Crystal; Case; Method; Remark; Result
gas-phase ligand exchange Cu(Me-amd) + AlH3 → CuH + AlH2(Me-amd); Me-amd: N,N'-dimethylacetamidinate; r2SCAN-D4//ωB97X-D3(BJ); not checked against measurements; ΔH of reaction at 298 K -159.1 kJ/mol
gas-phase reaction Nb(OEt)5 + NH3 → Nb(NH2)(OEt)4 + EtOH; -; PBE0-D3(BJ); not checked against measurements; "enthalpy change of the reaction at 298 K 47.0 kJ/mol; entropy of reaction, ΔS_rxn (T = 298 K, P = 1 bar) 25 J/(mol K)"
gas-phase ligand exchange Ni(CH2CHCH2)Cp + AlCl3 → Ni(CH2CHCH2)Cl + AlCpCl2; -; CCSD(T)//ωB97X-D3(BJ); "not checked against measurements; a large T1 diagnostic"; ΔH of reaction at 298 K 130.6 kJ/mol
vapor-phase SiCl₂ insertion into a bond of SiH₂Cl₂ producing SiH₂ClSiCl₃; -; PW6B95-D3(BJ)//ωB97X-D3(BJ); -; ΔH of reaction at 298 K -133.5 kJ/mol
the gas-phase reaction WO2Cl2 → WO2Cl + Cl; -; rev-vdW-DF2//PBE0-D3(BJ); -; molar reaction enthalpy at 298 K 457.4 kJ/mol
exchange reaction MoO₂Cl₂(g) + Al(C₂H₅)₃(g) → MoO₂(C₂H₅)Cl(g) + Al(C₂H₅)₂Cl(g); -; PW6B95-D3(BJ)//ωB97X-D3(BJ); not checked against measurements; ΔH of reaction at 298 K -66.7 kJ/mol
gas-phase reaction BH3 + H2S → BH2(SH) + H2; -; PBE0-D3(BJ); not checked against measurements; "enthalpy change of the reaction at 298 K -93.8 kJ/mol; entropy of reaction, ΔS_rxn (T = 298 K, P = 1 bar) -18 J/(mol K)"
gas-phase reaction HfCl4 + Si(OH)(CH3)(OSiH3)2 → Hf(OSi(CH3)(OSiH3)2)Cl3 + HCl; "second reactant: a molecular model of a silanol beside a methyl; surface modeled: a low-k organosilicate"; ωB97M-V//ωB97X-D3(BJ); not checked against measurements; "ΔH of reaction at 298 K -19.6 kJ/mol; molar Gibbs energy change on reaction at 100 °C and a pressure of 1 bar -1.9 kJ/mol; molar Gibbs energy change on reaction at 200 °C and a pressure of 1 bar 3.3 kJ/mol; molar Gibbs energy change on reaction at 300 °C and a pressure of 1 bar 8.4 kJ/mol; molar Gibbs energy change on reaction at 400 °C and a pressure of 1 bar 13.5 kJ/mol"
the gas-phase reaction ReO3(OtBu) → ReO3(OH) + Me2C=CH2; -; PBE0-D3(BJ); not checked against measurements; "enthalpy change of the reaction at 298 K 93.2 kJ/mol; entropy of reaction, ΔS_rxn (T = 298 K, P = 1 bar) 181 J/(mol K)"
gas-phase reaction W(CH3)6 → W(CH3)5 + CH3; -; CCSD(T)//PBE0-D3(BJ); -; molar reaction enthalpy at 298 K 157.1 kJ/mol
gas-phase reaction GaMe2(OiPr) + H2O → GaMe2(OH) + iPrOH; -; CCSD(T)//PBE0-D3(BJ); not checked against measurements; enthalpy change of the reaction at 298 K 5.3 kJ/mol
gas-phase reaction Mo(CH2CHCH2)4 → MoH(CH2CHCH2)3 + CH2CCH2; -; ωB97M(2)//PBE0-D3(BJ); not checked against measurements; molar reaction enthalpy at 298 K 228.0 kJ/mol
gas-phase reaction Ti(N(CH3)2)2Cl2 → Ti(N(CH3)2)Cl2 + N(CH3)2; -; RPBE//PBE0-D3(BJ); not checked against measurements; molar reaction enthalpy at 298 K 273.8 kJ/mol
gas-phase formation of Ta(SiH₃)Cl₄ and SiH₃Cl from TaCl₅ and Si₂H₆ by silylation; -; r2SCAN-D4//ωB97X-D3(BJ); not checked against measurements; ΔH of reaction at 298 K 42.0 kJ/mol
gas-phase reaction Al(acac)Cl2 → Al(CH3C(O)CHC(CH2)O)Cl2 + H; acac: acetylacetonate; RPBE//PBE0-D3(BJ); not checked against measurements; molar reaction enthalpy at 298 K 360.0 kJ/mol
exchange reaction Al(C₂H₅)₃(g) + BH₃(g) → AlH(C₂H₅)₂(g) + BH₂CH₂CH₃(g); -; ωB97M-V//ωB97X-D3(BJ); not checked against measurements; "ΔH of reaction at 298 K -21.4 kJ/mol; molar Gibbs energy change on reaction at 100 °C and a pressure of 1 bar -35.8 kJ/mol; molar Gibbs energy change on reaction at 200 °C and a pressure of 1 bar -40.2 kJ/mol; molar Gibbs energy change on reaction at 300 °C and a pressure of 1 bar -44.7 kJ/mol; molar Gibbs energy change on reaction at 400 °C and a pressure of 1 bar -49.4 kJ/mol"
exchange reaction TiCl₄(g) + SiH₂I₂(g) → TiCl₃I(g) + SiH₂ClI(g); -; CCSD(T)//ωB97X-D3(BJ); not checked against measurements; ΔH of reaction at 298 K -7.4 kJ/mol
gas-phase reaction BMe2(NHMe) → BHMe2 + HN=CH2; -; PBE0-D3(BJ); not checked against measurements; "enthalpy change of the reaction at 298 K 258.7 kJ/mol; entropy of reaction, ΔS_rxn (T = 298 K, P = 1 bar) 169 J/(mol K)"
gas-phase reaction MoO2Br2 + Si(OH)(OSiH3)3 → MoO2(OSi(OSiH3)3)Br + HBr; "second reactant: a molecular model of a lone silanol; surface modeled: silica"; r2SCAN-D4//ωB97X-D3(BJ); not checked against measurements; ΔH of reaction at 298 K 5.3 kJ/mol
WO₂Cl₂ + SiH₃ → WO₂Cl + SiH₃Cl (abstraction, gas phase); -; PBE0-D3(BJ)//ωB97X-D3(BJ); "the same calculation in ωB97M-V missed its lab check on transition metals' reaction enthalpies; strong spin-orbit coupling is left out"; ΔH of reaction at 298 K -2.3 kJ/mol
gas-phase reaction Ir(EtCp)(cod) → Ir(cod) + EtCp; cod: 1,5-cyclooctadiene; r2SCAN-D4//PBE0-D3(BJ); not checked against measurements; molar reaction enthalpy at 298 K 447.7 kJ/mol
gas-phase reaction CH3NC(CH3)NCH2 → CH3C(N)NCH2 + CH3; -; r2SCAN+rVV10//PBE0-D3(BJ); not checked against measurements; molar reaction enthalpy at 298 K 287.9 kJ/mol
gas-phase oxidative addition MoCp2 + CH4 → MoH(CH3)Cp2; -; ωB97M-V//ωB97X-D3(BJ); this method missed its lab check on transition metals' reaction enthalpies; "ΔH of reaction at 298 K -9.2 kJ/mol; molar Gibbs energy change on reaction at 100 °C and a pressure of 1 bar 53.9 kJ/mol; molar Gibbs energy change on reaction at 200 °C and a pressure of 1 bar 70.1 kJ/mol; molar Gibbs energy change on reaction at 300 °C and a pressure of 1 bar 85.9 kJ/mol; molar Gibbs energy change on reaction at 400 °C and a pressure of 1 bar 101.4 kJ/mol"
gas-phase reaction Sr(OMe)2 → SrH(OMe) + HCHO; -; PBE0-D3(BJ); not checked against measurements; "enthalpy change of the reaction at 298 K 252.7 kJ/mol; entropy of reaction, ΔS_rxn (T = 298 K, P = 1 bar) 144 J/(mol K)"
gas-phase reaction WI6 + H2O → WI5(OH) + HI; -; ωB97M-V//PBE0-D3(BJ); not checked against measurements; "enthalpy change of the reaction at 298 K -28.9 kJ/mol; free energy change ΔG for the reaction at 298 K, 1 bar -35 kJ/mol; free energy change ΔG for the reaction at 500 K, 1 bar -41 kJ/mol; free energy change ΔG for the reaction at 700 K, 1 bar -47 kJ/mol"
the gas-phase protolysis Rh(acac)(cod) + HI → Rh(cod)I + Hacac; Hacac: acetylacetone (enol), acac: acetylacetonate, cod: 1,5-cyclooctadiene; PW6B95-D3(BJ)//ωB97X-D3(BJ); the same calculation in ωB97M-V missed its lab check on transition metals' reaction enthalpies; ΔH of reaction at 298 K 16.4 kJ/mol
the gas-phase ligand exchange In(CH3)3 + AlCl3 → In(CH3)2Cl + Al(CH3)Cl2; -; PBE0-D3(BJ)//ωB97X-D3(BJ); not checked against measurements; ΔH of reaction at 298 K -28.5 kJ/mol
gas-phase reaction GaCl2(NHtBu) → GaCl2(NH2) + Me2C=CH2; -; PBE0-D3(BJ); not checked against measurements; "enthalpy change of the reaction at 298 K 70.1 kJ/mol; entropy of reaction, ΔS_rxn (T = 298 K, P = 1 bar) 174 J/(mol K)"
gas-phase oxidative addition CoCp(CO) + CH4 → CoH(CH3)Cp(CO); -; PBE0-D3(BJ)//ωB97X-D3(BJ); "the same calculation in ωB97M-V missed its lab check on transition metals' reaction enthalpies; a species has a lower, rearranged form; a species is a high-lying singlet, not what would really form"; ΔH of reaction at 298 K 65.0 kJ/mol
the gas-phase reaction Sb(SiMe3)3 + NH3 → Sb(SiMe3)2(NH2) + SiHMe3; -; PBE0-D3(BJ); not checked against measurements; "enthalpy change of the reaction at 298 K 91.0 kJ/mol; entropy of reaction, ΔS_rxn (T = 298 K, P = 1 bar) 44 J/(mol K)"
gas-phase reaction Ga(OtBu)3 + NH3 → Ga(NH2)(OtBu)2 + tBuOH; -; r2SCAN-D4//PBE0-D3(BJ); not checked against measurements; enthalpy change of the reaction at 298 K 29.4 kJ/mol
exchange reaction WF₆(g) + SiH(CH₃)₃(g) → WHF₅(g) + SiF(CH₃)₃(g); -; ωB97M-V//ωB97X-D3(BJ); not checked against measurements; "ΔH of reaction at 298 K 13.8 kJ/mol; molar Gibbs energy change on reaction at 100 °C and a pressure of 1 bar 0.0 kJ/mol; molar Gibbs energy change on reaction at 200 °C and a pressure of 1 bar -3.2 kJ/mol; molar Gibbs energy change on reaction at 300 °C and a pressure of 1 bar -6.3 kJ/mol; molar Gibbs energy change on reaction at 400 °C and a pressure of 1 bar -9.4 kJ/mol"